DFT results

r2SCAN+rVV10 predicts that K2Ca2BiSb (P4mm, No. 99) has an electron effective mass m_n* (density of states) of 0.36 m0, an effective DOS N_c (T = 300 K) of 5.3e+18 per cm³, a CB1–CB2 separation of 0.08 eV, a m_h* of 3.8 m0, a density of states effective mass of holes of 8.5 m0 and a valence band effective density of states N_v at 300 K of 6.2e+20 per cm³.

r2SCAN gives Pd3Pb2As (Cmc21, No. 36) an ε_2^inter(3 eV) of 14 and an ε_2^inter(5 eV) of 6.5.

r2SCAN predicts that CdReO4I (C2/m, No. 12) has an electron band mass of 5.30 m0.

r2SCAN predicts that Ag7Te (Fm-3m, No. 225) has a real part of the relative permittivity at 633 nm of -17 and an ε″(633 nm) of 12.

r2SCAN predicts that titanite-type CaSi2O5 has an electron band mass of 0.48 m0.

r2SCAN predicts that CuAuSb4 (P21/c, No. 14) has a L* of 86, an a* of 0.00, a b* of -1 and a chroma C* of 1.

r2SCAN gives HfV6Sn4 (R-3m, No. 166) an average volume of hafnium atoms by Bader partitioning of 16.4 Å^3, an average volume of vanadium atoms by Bader partitioning of 12.8 Å^3 and an average volume of tin atoms by Bader partitioning of 24.2 Å^3.

r2SCAN gives FrInPb (P4/nmm, No. 129) an unscreened free-carrier plasma energy ħω_p of 3.18 eV, a lowest principal unscreened plasma frequency of 0.83 eV, an energy of the lowest plasmon mode of 7.62 eV, a solar absorptance α_s (opaque) of 52 %, a daylight transmittance of a 10 nm film of 32 % and a width of the hyperbolic frequency range of 0.57 eV.

r2SCAN predicts that MnZr2N3 (Immm, No. 71) has an average volume of manganese atoms by Bader partitioning of 10.1 Å^3, an average volume of zirconium atoms by Bader partitioning of 11.1 Å^3 and an average volume of nitrogen atoms by Bader partitioning of 11.4 Å^3.

r2SCAN predicts that Cs2TlGa3F12 (R-3m, No. 166) has an effective mass of electrons in the (001) plane of 1.0 m0 and an electron effective mass along the c axis of 17 m0.

r2SCAN predicts that NbRh4In3 (I4/mmm) has a volume per atom of 16.3 Å³/atom.

r2SCAN predicts that MgZrAuIn (Pmmm, No. 47) has a real part of the relative permittivity at 633 nm of 0.45 and an ε″(633 nm) of 13.

r2SCAN gives Y2Nb2GeSi (P4mm, No. 99) a reflectivity at 450 nm of 55 %, a reflectivity at 550 nm of 49 %, a reflectivity at 633 nm of 48 % and a reflectivity at 650 nm of 49 %.

r2SCAN+rVV10 gives Pt2SnBi2 (P21/m, No. 11) an ε_2^inter(3 eV) of 13 and an ε_2^inter(5 eV) of 7.1.

r2SCAN gives Ca2Sn (Pnma) a hydrostatic pressure coefficient of the energy gap of -141 meV/GPa, a theoretical V(dE_g/dV) of 4.29 eV, a theoretical volume deformation potential of the minimum direct band gap of 4.29 eV and a bulk modulus (K) of 30.4 GPa.

r2SCAN+rVV10 predicts that Sr8P5H (I-4, No. 82) has a splitting of the top two valence bands of 0.00 eV.

r2SCAN gives Y2PdAl3 (P63/mmc, No. 194) an Y 4d electron count per atom (filled states) of 2.1, a barycentre of the filled part of the Y 4d band referenced to the Fermi energy of -2.05 eV, a Pd 4d electron count per atom (filled states) of 9.3, a barycentre of the filled part of the Pd 4d band referenced to the Fermi energy of -3.61 eV, an Al 3p electron count per atom (filled states) of 2.3 and a barycentre of the filled part of the Al 3p band referenced to the Fermi energy of -2.93 eV.

r2SCAN+rVV10 shifted to the HSE06 gap gives K2SnCl4 (Cmmm) a photon energy hν at the 1 per micron onset of direct absorption of 4.12 eV, a theoretical absorption onset energy minus bandgap of 0.41 eV, a photon energy hν at the 10 per micron onset of direct absorption of 4.83 eV, a 589 nm absorption coefficient due to k-conserving transitions of 0.00 per μm and a photovoltaic efficiency limit of a 0.5 μm film from direct optical transitions of 0.0 %.

r2SCAN gives Mg4RuGa5 (I4mm, No. 107) a formation energy per atom of -0.17 eV atom⁻¹.

r2SCAN predicts that Mg2HfZr3N6 (C2/m, No. 12) has an ω_p of 4.81 eV, a root-mean-square Fermi velocity of 6.72 ×10⁵ m/s, a resistivity–mean free path product (ρλ) of 14.8 ×10⁻¹⁶ Ω m², a smallest intraband plasma frequency of 4.49 eV, a ħω_p (max) of 5.01 eV and a resistivity scaling figure of merit ρλ for the best axis of 14.2 ×10⁻¹⁶ Ω m².

r2SCAN predicts that Ca2MgAu2 (P4/mbm, No. 127) has an abs(C_Q) for Mg of 5.61 MHz and a position of the highest-frequency peak in the magnesium NQR spectrum of 1.68 MHz.

r2SCAN predicts that MgIr4B4 (P42/nmc, No. 137) has a C_abs/V of a small sphere in water (400–700 nm) of 11 μm²/μm³ and a C_abs/V of a small sphere in water (700–1350 nm) of 6.1 μm²/μm³.

r2SCAN shifted to the HSE06 gap predicts that K2Ag4S3 (C2/m, No. 12) has a zero-frequency electronic refractive index of 2.55, an optical dielectric constant of 6.49, a n(589 nm) of 2.71, a static electronic birefringence of 0.229, a refractive-index anisotropy at 589 nm of 0.275 and a photon energy hν at the 1 per micron onset of direct absorption of 0.91 eV.

r2SCAN shifted to the HSE06 gap predicts that CsPaWO6 (Imma, No. 74) has a zero-frequency electronic refractive index of 2.05, an optical dielectric constant of 4.20, a n(589 nm) of 2.12, a static electronic birefringence of 0.019, a refractive-index anisotropy at 589 nm of 0.015 and an Abbe number V_d of 19.